Computed values

Crystal	System	Functional	Remark	V 2p3/2 CLS (ref. V bonded to O and 3 Cl in VOCl₃ gas) [eV]
α-cristobalite SiO₂(101) surface with 4.9 single silanol groups per nm²	V atom (in Cl2H2NV; bonded to N and 2 Cl, and to O of the surface) of the adsorbed product of the step O-VCl3* + NH3 → O-VCl2(NH2)* + HCl (earlier: VCl4 binds at O-H and loses Cl as HCl), surface coverage 0.61 nm⁻²	HSE06 ΔSCF on r²SCAN+rVV10 geometries	not checked against measurements; the product may have lower forms; less sure, as electrons probably drifted into a level that the hole pulls down; about the mean of a spin-split line; less sure for a transition metal in a compound	-2.56